First-principles data

Calculations on a Ti_{Al} center in wurtzite AlN (charge -1, spin 1, about C3v symmetry, nucleus: Al with 4 N at 1.85 to 1.92 Å, 2.93 Å from the atom with the most spin, mean of 3 alike) with HSE06 yield an atomic spin population (Voronoi partitioning) of 0.019 electrons, an atomic s spin population ρ_s (PAW sphere) of 0.002 electrons, a PAW-sphere p spin population of the atom of 0.001 electrons and a d-projected spin magnetization within the atom's PAW sphere of 0.004 electrons.